First-principles data

## CsCrN2 in Fd-3m
r2SCAN+DMFT at 600 K results
magnetic-ion contribution to the states at the poorer edge of the DMFT gap (0 if there is no gap or a wide band sets it): 0.00 %

## hexagonal Mg<sub>15</sub>Si in P-6m2
r²SCAN results
enthalpy of formation: 0.03 eV/atom

## (10-11)-oriented hexagonal ScPd<sub>2</sub>B surface in P6<sub>2</sub>22
r²SCAN results
surface energy: 1.82 J/m²

## Sc5Bi4Se in I4/mmm
r²SCAN results
volume per atom: 25.9 Å³ per atom

## La2CCl in R-3m
r²SCAN results
enthalpy of formation: -1.26 eV/atom

## (101)-oriented tetragonal SmRhGe<sub>3</sub> surface in I4mm
r²SCAN results
surface energy: 1.11 J/m²

## cubic Fe<sub>10</sub>AlB<sub>3</sub> in Fm-3m
r²SCAN results
net magnetization: 1.67 Bohr magnetons per atom

## orthorhombic Cs<sub>2</sub>AgNbTe<sub>4</sub> in Fddd
r2SCAN+rVV10 results
mass density: 5.06 g/cm3
energy relative to competing phases: -17 meV per atom
atomisation energy per atom: 3.51 eV/atom

## In3AlP4 in I-42m
r2SCAN+rVV10 results
net magnetization: 0.00 Bohr magnetons per atom

## rhombohedral K<sub>4</sub>BaSb<sub>2</sub> in R-3m
r2SCAN+rVV10 results
shear modulus of elasticity: 9 GPa
elastic modulus (E): 24 GPa

## triclinic Na<sub>4</sub>FeAl<sub>3</sub>O<sub>8</sub> in P1
r²SCAN results
remark: the magnetic order is undecided
largest site-resolved magnetic moment: 3.69 μB
volume magnetization μ<sub>0M</sub>: 0.29 T
energy by which FM order is favored over the best competing order: 0.0 meV per magnetic atom

## Ti2NbC3 in Immm
r²SCAN results
enthalpy of formation: -0.90 eV/atom

## monoclinic ZrSi<sub>2</sub>O<sub>6</sub> in C2/c
HSE06 results
volume per atom: 12.9 Å³ per atom

## cubic Fe<sub>14</sub>AlGe in Pm-3m
r²SCAN results
net magnetization: 2.25 Bohr magnetons per atom

## wolframite-type ScTaO<sub>4</sub> in P2/c, gap: HSE06, wavelength: 265, thickness: 500
an independent-particle absorption spectrum (r2SCAN, shifted to HSE06's gap) results
calculated absorption onset offset E<sub>onset</sub> − E<sub>g</sub>: 0.06 eV
optical constant n at 265 nm: 2.38
birefringence value (Δn) at λ = 265 nm: 0.135

## Ba3Al2O5F2 in I4/mmm
r²SCAN results
compression modulus: 107 GPa

## monoclinic SrMnF<sub>5</sub> in C2/c
r2SCAN+U results
compression modulus: 66 GPa

## cubic VW in Pm-3m
r²SCAN results
net magnetization: 0.00 Bohr magnetons per atom

## monoclinic Fe<sub>5</sub>Ga in C2/m
PBEsol+DMFT at 600 K with a fixed double counting, paramagnetic results
charge gap of the paramagnetic DMFT solution: 0.0 eV
largest DMFT instantaneous on-site magnetic moment (z component): 2.43 μB
maximum single-axis long-lived local moment of the paramagnetic phase from DMFT: 1.97 μB

## ThCr2Si2-type YIr<sub>2</sub>Si<sub>2</sub>
r²SCAN results
shear modulus of elasticity: 115 GPa
elastic modulus (E): 287 GPa

## Mn5Si3-type Zr5Si3 in P63/mcm
r²SCAN results
enthalpy of formation: -0.87 eV/atom
measured: formation enthalpy = -138 kcal/mol (298 K)

## monoclinic CdCrO(PO<sub>4</sub>) in C2/c
r2SCAN+U results
largest site-resolved magnetic moment: 2.31 μB
volume magnetization μ<sub>0M</sub>: 0.00 T
energy by which FM order is favored over the best competing order: -29 meV per magnetic atom

## monoclinic Cu<sub>2</sub>CdGeTeSe<sub>3</sub> in Cm
HSE06 results
calculated min. direct gap: 0.80 eV

## rhombohedral AlSiTe in R-3m
G₀W₀@r2SCAN, before the exciton results
calculated G0W0 band gap without excitonic effects: 2.06 eV

## Cs2CoPd2Se4 in Fmmm
HSE06 results
net magnetization: 0.33 Bohr magnetons per atom

## tetragonal Ga<sub>2</sub>SiS in I-42d
HSE06 results
calculated min. direct gap: 2.26 eV

## rhombohedral MgHfO<sub>3</sub> in R-3
r²SCAN results
volume per atom: 11.4 Å³ per atom

## tetragonal Th<sub>2</sub>N<sub>2</sub>Te in I4/mmm
r²SCAN results
compression modulus: 84 GPa

## tetragonal HfCoGe<sub>2</sub> in P4/nmm
r2SCAN+DMFT at 600 K with a fixed double counting, paramagnetic results
charge gap of the paramagnetic DMFT solution: 0.0 eV
DMFT mass enhancement: 1.36
γ<sub>DMFT</sub> per f.u.: 6.6 mJ/(mol K²)
largest DMFT instantaneous on-site magnetic moment (z component): 1.39 μB
maximum single-axis long-lived local moment of the paramagnetic phase from DMFT: 0.23 μB

## cubic V<sub>2</sub>SiO<sub>4</sub> in Fd-3m
r2SCAN+U results
enthalpy of formation: -2.61 eV/atom

## Th6Mn23-type Zr<sub>6</sub>Fe<sub>23</sub>
r²SCAN results
net magnetization: 1.74 Bohr magnetons per atom

## hexagonal Re<sub>3</sub>Co in P6<sub>3</sub>/mmc
r²SCAN results
volume per atom: 13.5 Å³ per atom